Calculated properties

Ba-Pt compound Ba2Pt3 (C2/c, #15), neutral Pt monovacancy (site 1 of 2), simulation box of 30 atoms; BEEF-vdW; density of states N(E) averaged over approximately E_F ± 0.4 eV: 0.370 states/eV per atom
CaBi2ZrO6 (calcium bismuth zirconium oxide) (R3, #146), neutral O interstitial, 30 atoms per supercell, pure elements as reference; SevenNet-l3i5 (machine-learned potential); formation energy E_f: 0.86 eV
Ta-V-Fe-Co compound Ta4V4FeCo3 (P422, #89); MACE-MPA-0 (machine-learned potential); G_VRH: 54.39 GPa; Hill Young's modulus E_H: 148.6 GPa; maximum phonon frequency at Γ (simulation cell): 264.4 cm-1; ΔE_mix vs. P4/nbm TaVCo and P4/nbm TaVFe: 4.198 meV per atom; Poisson's ratio (Hill): 0.366; polycrystalline longitudinal elastic wave velocity v_l: 4.757 km s⁻¹
Ti-Mo-Al compound TiMo2Al2 (P4/mbm, #127); HSE06; density of states N(E) averaged over approximately E_F ± 0.2 eV: 0.161 states/eV per atom
Co-Pd-Ni compound Co3Pd5Ni2 (P3m1, #156), Rh replacing Co (site 2 of 3), doped with 16.7% rhodium; WC; density of states N(E) averaged over approximately E_F ± 0.4 eV: 1.274 states/eV per atom; degree of spin polarisation around E_F: -52.91 %; total spin moment m_s of the cell: 16.2 μ_B; maximum spin magnetic moment on a single atom: 1.977 μ_B
ordered Mg0.2Hg0.8Te (R3m, #160), (010) slab, 6.9 Å slab; r²SCAN (remark: doubtful: the cell's symmetry or starting geometry may have kept it from a lower structure); surface energy σ: 0.21 J/m^2
MgSc2InN (magnesium scandium indium nitride) (P4/mmm, #123), neutral Sc monovacancy, 30 atoms per supercell, pure elements as reference; PBEsol; formation energy E_f: 3.34 eV
NbW3Ni4Ge4 (niobium tungsten nickel germanide) (Pm, #6); rMS-RPBEl (remark: doubtful: it includes the strain energy of another functional's geometry); formation energy per atom: -0.21 eV atom⁻¹
super-Cmcm InSb, S replacing Sb (6-fold site), sublattice concentration 1/12; HSE06; substitution energy E_sub: -0.71 eV
NbW3CN3 (P-6m2, #187), Sb replacing W, sublattice concentration 1/9; AM05; density of states N(E) averaged over approximately E_F ± 0.4 eV: 0.350 states/eV per atom
Ag3PSe4 (Pmn21, #31), Sb replacing Se (site 1 of 3), sublattice concentration 1/16; HSE06; substitution energy E_sub: 1.31 eV
BaCuGe3 (barium copper germanide) (I4mm, #107), (100) slab, 4.5 Å slab; HSE12s+SOC; computed VBM–CBM gap: 0.00 eV
La-Y-Sc-Ga compound La3Y5ScGa6 (F222, #22); r²SCAN; volume: 27.0 Å^3/atom
Zr4V2C3N3 (P3m1); TASK; density of states N(E) averaged over approximately E_F ± 0.4 eV: 0.332 states/eV per atom; degree of spin polarisation around E_F: 22.93 %; maximum spin magnetic moment on a single atom: 1.817 μ_B
NaAuS (P63/mmc), neutral S vacancy, 24-atom cell, from the pure elements; r2SCAN+D3(BJ) (remark: doubtful: it includes the strain energy of another functional's geometry); formation energy E_f: 1.96 eV
BeCN2 (I-42d, #122), (110) slab, 10.9 Å slab; HSEsol; CBM depth below vacuum: 1.70 eV
Ir-Co-Ni compound Ir2CoNi (I-4m2, #119); r²SCAN; computed VBM–CBM gap: 0.00 eV
MnPt14Pd (P4/mmm), neutral Pt vacancy (site 4 of 5), 32-atom cell, from the pure elements; HSE06 (remark: doubtful: it includes the strain energy of another functional's geometry); formation energy E_f: 1.55 eV
Sc-Zr-Au compound Sc5ZrAu4 (P4/mmm, #123), (110) slab, 4.7 Å slab; r²SCAN; surface energy σ: 1.20 J/m^2
Ca4Bi4O8IBrCl2 (Cm, #8); PBEsol; electron band mass: 0.69 m_0
Ag2AuVSe4 (P-42m); LDA (remark: doubtful: the gap is so narrow that the bands may be inverted); m_h* (harmonic average over directions): 0.560 m_0
MgBeSe2 (magnesium beryllium selenide) (I-42d, #122), (110) slab, 6.0 Å slab; LDA; VBM depth below vacuum: 6.06 eV
Mg2Rh (I4/mmm), (110) surface, 4.5 Å film; PBEsol; surface energy σ: 1.40 J/m^2
Ge4Se5O3 (P1); r²SCAN (remark: doubtful); m_h* (harmonic average over directions): 0.901 m_0
CsMnCl3 (cesium manganese chloride) (Pm-3m, #221); MS0; computed largest gap near E_F: 3.760 eV; computed E_LUMO − E_HOMO: 3.760 eV
Mg5NiO6 (magnesium nickel oxide) (C2/m, #12), neutral Mg monovacancy (site 1 of 3), 36 atoms per supercell, pure elements as reference; HSE06 (remark: doubtful: it includes the strain energy of another functional's geometry); formation energy E_f: 7.86 eV
Li9BiSb2 (Immm), (001) surface, 13.9 Å film; HSE06; computed VBM–CBM gap: 1.33 eV
CuIn5 (I4/mcm); HSE06; computed VBM–CBM gap: 0.00 eV
ScGaAlN3 (scandium gallium aluminum nitride) (P63mc, #186), neutral Al monovacancy, 36 atoms per supercell, pure elements as reference; SevenNet-0 (machine-learned potential); formation energy E_f: 6.46 eV
Sc2Ir2O7 (scandium iridium oxide) (Fd-3m, #227), neutral O monovacancy (next to 4 Sc), 44 atoms per supercell, pure elements as reference; PBEsol; formation energy E_f: 4.59 eV
HgIn2PbI2Cl2 (Cm, #8); PBEsol; volume: 31.9 Å^3/atom
Sc2Ag2HfZrS8 (C2/m); LDA (remark: doubtful: it includes the strain energy of another functional's geometry); ΔE_mix vs. Imma ScAgZrS4 and Imma ScAgHfS4: 0.187 meV per atom